α-Nd2S3; r2SCAN; rms displacement along one axis at 298 K (Nd) 0.081 Å; rms displacement along one axis at 298 K (S) 0.086 Å
Er2Sn2O7 (Fd-3m); r2SCAN; rms displacement along one axis at 298 K (Er) 0.074 Å; rms displacement along one axis at 298 K (Sn) 0.052 Å; rms displacement along one axis at 298 K (O) 0.075 Å
La2Co2AlC (Immm); r2SCAN; rms displacement along one axis at 298 K (La) 0.096 Å; rms displacement along one axis at 298 K (Co) 0.094 Å; rms displacement along one axis at 298 K (Al) 0.093 Å; rms displacement along one axis at 298 K (C) 0.096 Å
TiSe3 (P21/m); r²SCAN+rVV10; rms displacement along one axis at 298 K (Ti) 0.089 Å; rms displacement along one axis at 298 K (Se) 0.106 Å
GaO (Immm, no. 71); r2SCAN; rms displacement along one axis at 298 K (Ga) 0.075 Å; rms displacement along one axis at 298 K (O) 0.079 Å
rock-salt KBr (Fm-3m); r²SCAN+rVV10; rms displacement along one axis at 298 K (K) 0.163 Å; rms displacement along one axis at 298 K (Br) 0.161 Å
LaSbO4 (P2_1/c, no. 14); r2SCAN; rms displacement along one axis at 298 K (La) 0.082 Å; rms displacement along one axis at 298 K (Sb) 0.068 Å; rms displacement along one axis at 298 K (O) 0.096 Å
K2Zr(IO3)6 (R-3, no. 148); r2SCAN; rms displacement along one axis at 298 K (K) 0.150 Å; rms displacement along one axis at 298 K (Zr) 0.098 Å; rms displacement along one axis at 298 K (I) 0.102 Å; rms displacement along one axis at 298 K (O) 0.132 Å
BaCa4Co2N4 (P4/ncc); r2SCAN; rms displacement along one axis at 298 K (Ba) 0.108 Å; rms displacement along one axis at 298 K (Ca) 0.086 Å; rms displacement along one axis at 298 K (Co) 0.082 Å; rms displacement along one axis at 298 K (N) 0.096 Å
HfAl4C4 (P-3m1, no. 164); r2SCAN; rms displacement along one axis at 298 K (Hf) 0.053 Å; rms displacement along one axis at 298 K (Al) 0.063 Å; rms displacement along one axis at 298 K (C) 0.062 Å
Sc3MgN (Pm-3m, no. 221); r2SCAN; rms displacement along one axis at 298 K (Sc) 0.078 Å; rms displacement along one axis at 298 K (Mg) 0.084 Å; rms displacement along one axis at 298 K (N) 0.075 Å
KEr(SO4)2 (P2_1/c, no. 14); r2SCAN; rms displacement along one axis at 298 K (K) 0.152 Å; rms displacement along one axis at 298 K (Er) 0.079 Å; rms displacement along one axis at 298 K (S) 0.079 Å; rms displacement along one axis at 298 K (O) 0.111 Å
AgMo3O6(PO4)2 (P21/m); r²SCAN+U; rms displacement along one axis at 298 K (Ag) 0.146 Å; rms displacement along one axis at 298 K (Mo) 0.081 Å; rms displacement along one axis at 298 K (P) 0.077 Å; rms displacement along one axis at 298 K (O) 0.115 Å
Ba3B6O11(OH)2 (Pc); r2SCAN; rms displacement along one axis at 298 K (Ba) 0.093 Å; rms displacement along one axis at 298 K (H) 0.149 Å; rms displacement along one axis at 298 K (B) 0.082 Å; rms displacement along one axis at 298 K (O) 0.099 Å
EuCuTeO6 (P-31c); r2SCAN; rms displacement along one axis at 298 K (Eu) 0.074 Å; rms displacement along one axis at 298 K (Cu) 0.066 Å; rms displacement along one axis at 298 K (Te) 0.060 Å; rms displacement along one axis at 298 K (O) 0.084 Å
TmCuS2 (Pnma, no. 62); r2SCAN; rms displacement along one axis at 298 K (Tm) 0.087 Å; rms displacement along one axis at 298 K (Cu) 0.128 Å; rms displacement along one axis at 298 K (S) 0.090 Å